DFT results

compound & space group & case & method & remark & result & experiment \\
\hline
Mg3Ag4In & R-3m & (01-15) surface & r2SCAN & - & surface formation energy 0.93 J/m^2 & - \\
lanthanum monosilicate (La2SiO5) & P21/c & - & HSE06 & - & calculated minimum direct band gap 6.30 eV; calculated E_g^SOC 6.22 eV & optical gap = 4.94 eV (undoped, indirect Tauc plot, diffuse reflectance) \\
PrMgGe & I4/mmm & (001) surface & RPA, on RPBE's structures & - & E_ads^RPA(CO) -0.39 eV & - \\
NaCu2NbS4 & Ama2 & - & r²SCAN, averaged at 300 K, over all directions & - & avg. m_h* 1.96 m₀ & - \\
Ga16MnPb7Te16Se16 & C2 & - & HSEsol & - & ΔH_f -0.53 eV per atom & - \\
ScP5 & P21/m & atoms: as cut, against: InP & G0W0 from r²SCAN & - & calculated E_g^G₀W₀ 0.62 eV & - \\
Cu10MgY & R3m & - & r2SCAN & - & magnetic moment per atom 0.00 Bohr magnetons per atom & - \\
WHf5Ba24O36 & P-3 & - & r2SCAN & the magnetic order is undecided & magnetic moment per atom 0.03 Bohr magnetons per atom & - \\